First-principles data

## orthorhombic CsPaF6 in Cmme, ion: F, by: vacancy
the learned potential PET-MAD (on structures that it relaxed and DFT didn't) results
fluorine vacancy migration energy Em (machine-learning interatomic potential): 0.17 eV

## triclinic CsIO2F4 in P-1, ion: F, by: vacancy, directions: 1
a learned potential (on structures that it relaxed and DFT didn't) results
fluorine vacancy migration energy Em (machine-learning interatomic potential): 0.51 eV